{"compound": "tetragonal RbMgTlF4", "space_group": "#107", "method": "r2SCAN", "remark": "without LO-TO splitting", "highest Γ-point phonon frequency [cm⁻¹]": 444}